Calculated properties

* PbTl2O2 in No. 63: r²SCAN+rVV10 bulk modulus K 27 GPa
* SmTlTe2 in No. 166: r²SCAN+rVV10 bulk modulus K 35 GPa
* Ta2FePtSn2 in R3m, no spin: r2SCAN meta-GGA bulk modulus K 180 GPa
* GaCu2Te3 in No. 9: r²SCAN+rVV10 bulk modulus K 60 GPa
* GaIn4AuNi2 in No. 166: r2SCAN meta-GGA bulk modulus K 100 GPa
* NaZn4Sb3 in P63/mmc: r²SCAN+rVV10 bulk modulus K 39 GPa
* Ti2PS in No. 194: DFT (PBE) bulk modulus K 128 GPa
* GaCu2Se2I in No. 36: r²SCAN+rVV10 bulk modulus K 49 GPa